Q: What does r2SCAN+rVV10 give for the (111) surface of LaAg2Bi2 [Cmcm]?
A: The work function is 3.93 eV.

Q: What does an optimally tuned hybrid give for O3-NaScO<sub>2</sub>?
A: The computed band gap is 6.88 eV.

Task: estimate the r2SCAN result for rock-salt thorium monoselenide.
Answer: net moment 0.00 μB per atom

Q: What does r2SCAN give for the (02-21) facet of Mg<sub>2</sub>Sc<sub>3</sub>CrS<sub>8</sub> [R-3m] (remark: may be polar)?
A: The surface energy is 0.79 J/m².

Q: What does r2SCAN give for molybdenum monocarbide [F-43m] (type: rock salt)?
A: The relative energy of the rock-salt form is -262 meV per atom.

Task: estimate the r2SCAN+rVV10 result for the (2 1 1) facet of chalcopyrite cadmium tin diphosphide [I-42d].
Answer: surface energy 0.86 J/m²

Q: What does HSE06+D3 give for ordered CdTe<sub>0.5</sub>S<sub>0.5</sub> [P-4m2]?
A: The energy of formation is -0.57 eV per atom.

Task: estimate the a photovoltaic cell's simulation (drift-diffusion, with HSE06's gap and AMSET on r2SCAN's bands) result for arsenic(III) selenide [C2/m].
Answer: cell efficiency under the laser at 638 nm 25.2 %, fill factor under the laser at 638 nm 77 %, short-circuit current per watt under the laser at 638 nm 514 mA/W and open-circuit voltage under the laser at 638 nm 0.64 V

Task: estimate the r2SCAN result for Li<sub>3</sub>Fe<sub>3</sub>OF<sub>7</sub> [Cc].
Answer: largest atomic moment 3.31 μB, magnetisation 0.00 T and lead of parallel spins over the best other order -40 meV per magnetic atom

Q: What does r2SCAN give for Ta<sub>5</sub>Ge<sub>3</sub> [I4/mcm]?
A: The density is 14.12 g/cm³, the energy above competing phases is -52 meV/atom, the cohesive energy is 6.85 eV/atom and the states at Fermi level is 0.38 per eV per atom.

Task: estimate the r2SCAN result for Y<sub>2</sub>Ni<sub>2</sub>Ga<sub>7</sub>Ge [I4mm].
Answer: bulk modulus 94 GPa

Q: What does derived from the RPA on a second structure type (on r2SCAN's orbitals) give for YRhTe [F-43m]?
A: The absolute RPA energy difference from the ZrBeSi-type form is 134 meV per atom.